Calculated properties

formula  symmetry  case  theory  remark  result
hexagonal NaScO<sub>2</sub>  P6<sub>3</sub>/mmc, no. 194  -  DD-PBE0+SOC  -  calculated direct gap E<sub>g</sub>,dir 7.394 eV
rhombohedral CSi<sub>3</sub>Ge<sub>4</sub>  R3m, no. 160  -  DFT-PBEsol  -  atomic volume 19 Å3/atom
stannite Cu<sub>2</sub>CdSiTe<sub>4</sub>  I-42m, no. 121  (110) in-plane biaxial strain of +3%, no out-of-plane cell relaxation  SevenNet-l3i5+D3(BJ) (machine-learned potential)  -  ΔE vs. the undeformed cell 17.88 meV per atom; mean in-plane normal stress in the tension-positive convention 3.232 GPa
tetragonal BiSeO  I4/mmm, no. 139  -  PBEsol+D3  -  C<sub>13</sub> 47.89 GPa; C<sub>33</sub> 123.5 GPa; C<sub>44</sub> 1.78 GPa; VRH Poisson's ratio 0.407
In2Te5  I4/m  -  MGGAC  -  m<sub>e</sub>* 0.36 m_e
tetragonal LaAu<sub>5</sub>F<sub>8</sub>  I-4m2, no. 119  -  DFT-PBEsol  doubtful  average high-frequency dielectric constant 5.484; directionally averaged long-wavelength refractive index 2.342
tetragonal Ru<sub>2</sub>Ni  I4/mmm, no. 139  same cell size and shape as Ru<sub>2</sub>Pt  HSE03+SOC  -  electronic density of states near the Fermi level (within about 0.2 eV) 0.984 states/eV per atom; Fermi velocity averaged over the Fermi surface 4.390 10⁵ m/s
Ca2BiSb2  Immm  -1.2% biaxial strain in the (100) plane  rev-vdW-DF2  without LO-TO splitting  highest Γ-point phonon frequency 186 cm-1